Calculated properties

- Al2Y [Fd-3m], randomly placed Al atoms on Y sites, 5.9 per 100 lattice sites, or 18% of the Y sites: GGA-PBEsol typical nearest-neighbor distance d(Y–Y) 3.39 Å, typical interatomic distance from yttrium to the closest aluminum atom 3.14 Å, typical nearest-neighbor distance d(Al–Al) 2.72 Å